crystal  space group  case  functional  remark  result
alpha-Mg2O7V2  -  -3% axial strain in the [010] direction  HSE06  without LO-TO splitting  maximum zone-center phonon frequency (no LO-TO splitting) 1045 1/cm
BaCdPt  #129  +1.2% (001) biaxial strain  r2SCAN  -  V/N 27.6 Å³ per atom
FO2RbSe  #11  +0.8% (001) biaxial strain  HSE06  doubtful  average electron effective mass 1.19 m_0
Ag2CuO2Se2Sr2  #139  -  PBEsol  -  near-Fermi-level density of states (DOS, window half-width ≈ 0.2 eV) 0.228 states/eV per atom